DFT results

Task: estimate the DD-r2SCAN result for a Ni_Hf center in zircon-type hafnium orthosilicate (in its lowest form at each charge) (remark: not checked against measurements).
Answer: (−1/−2) double acceptor level above the valence band 2.19 eV, pressure dependence of the (-1/-2) level above E_V, d(E_T − E_V)/dP 37 meV/GPa and linear pressure coefficient of E_CBM − ε(-1/-2) -12 meV/GPa

Task: estimate the r2SCAN+rVV10 with spin–orbit coupling result for Al_W–V_S complex in free-standing monolayer 2H-WS2 (remark: such values missed their lab check).
Answer: (+1/0) donor level above the valence band -0.13 eV, (+1/0) donor level below the conduction band 1.84 eV, ε(+1/0) vs. vacuum -5.85 eV, (0/−1) acceptor level above the valence band 0.84 eV, (0/−1) acceptor level below the conduction band 0.87 eV and ε(0/-1) vs. vacuum -4.88 eV

Q: What does DD-r2SCAN give for Sc on Ga's site next to interstitial N in wurtzite GaN in P63mc (net spin 1 μB at charge +2 and 2 μB at charge +1)?
A: The (+2/+1) double donor level above the valence band is 0.61 eV and the (+2/+1) double donor level below the conduction band is 3.08 eV.

Q: What does r2SCAN+rVV10 with HSE06 band edges give for a Mo_i center in Ge4SeS3 in P-1 (an ordered alloy) (remark: a lower state may be missing; less sure for a partly filled d or f shell; a charge may not be stable; an unsure finite-size correction)?
A: The (+4/+3) transition level above the valence band is 0.11 eV and the (+4/+3) transition level below the conduction band is 1.50 eV.

Q: What does DD-r2SCAN give for the Y_Al-Zn_Al complex in wurtzite aluminum nitride (in its lowest form at each charge) (remark: its two charges lie on unlike sites or axes; not checked against measurements)?
A: The (+1/0) donor level above the valence band is 0.65 eV, the pressure dependence of the (+1/0) level above E_V, d(E_T − E_V)/dP is -6 meV/GPa and the linear pressure coefficient of E_CBM − ε(+1/0) is 49 meV/GPa.

Q: What does HSE06 give for an Au_Ga center in zinc-blende gallium(III) phosphide (in its lowest form at each charge) (remark: not checked against measurements)?
A: The (−1/−2) double acceptor level above the valence band is 1.00 eV, the pressure dependence of the (-1/-2) level above E_V, d(E_T − E_V)/dP is 7 meV/GPa and the linear pressure coefficient of E_CBM − ε(-1/-2) is -27 meV/GPa.

Q: What does r2SCAN give for O-site N in amorphous In-Ga mixed oxide ([In]:[Ga] = 1:5) (at an O site originally bonded to Ga at 1.84 Å, Ga at 1.91 Å, Ga at 1.95 Å) (remark: a learned potential made the glass; not checked against measurements, and a related check on crystals missed; one site in one model)?
A: The (+1/−1) transition level above the valence band is 0.76 eV.

Task: estimate the r2SCAN result for the C_Al-Ca_Al complex in alpha-aluminum oxide in R-3c (in its lowest form at each charge) (remark: not checked against measurements).
Answer: (−1/−2) double acceptor level above the valence band 4.49 eV, pressure dependence of the (-1/-2) level above E_V, d(E_T − E_V)/dP 14 meV/GPa and linear pressure coefficient of E_CBM − ε(-1/-2) 36 meV/GPa